Simulation summary

Crystal	Case	Theory	Remark	Result
non-crystalline SiBCN with 8 atom % H (represented by Si<sub>28</sub>B<sub>24</sub>N<sub>54</sub>C<sub>8</sub>H<sub>10</sub>)	reaction B-N + HBr → B-Br + H-N of one molecule with one B-N bond, at one 1.44 Å bond picked as typical, with the attacked B bonded to 2 N and 1 C, and the leaving N to 2 B and 1 Si at angles of 98° and 129° to the bond, with the molecule beside it, before it reacts	r2SCAN+rVV10	the glass is a bond-switching model	distance from the attacked B to the leaving N 1.50 Å; distance from the attacked B to the molecule's Br 2.16 Å; distance from the molecule's Br to the transferred H 1.48 Å; distance from the leaving N to the transferred H 2.32 Å
amorphous sp²-bonded BN	reaction B-N + H2S → B-SH + H-N of one molecule with one B-N bond, at one 1.42 Å bond picked as typical, with the attacked B bonded to 3 N, and the leaving N to 3 B at angles of 102° and 115° to the bond, with the molecule beside it, before it reacts	r2SCAN+rVV10	the glass is a bond-switching model	distance from the attacked B to the leaving N 1.42 Å; distance from the attacked B to the molecule's S 3.87 Å; distance from the molecule's S to the transferred H 1.35 Å; distance from the leaving N to the transferred H 3.07 Å